r²SCAN+rVV10 run on CdZn₃Se₄ in Pmn2₁, No. 31 finished: formation energy = -0.80 eV/atom
HSE run on K₂NiO₂ in Immm, No. 71, temperature: 300 finished: lattice thermal conductivity along c at 300 K by the Boltzmann equation in HSE06 = 17.20 W/(m K)
TASK run on Cd₃Ga₂Si₂As₄S₄ in P-4, No. 81 finished: calculated excess of the least direct gap over the band gap in TASK = 0.00 eV
HSE run on TaIrSn in F-43m finished: formation energy = -0.72 eV/atom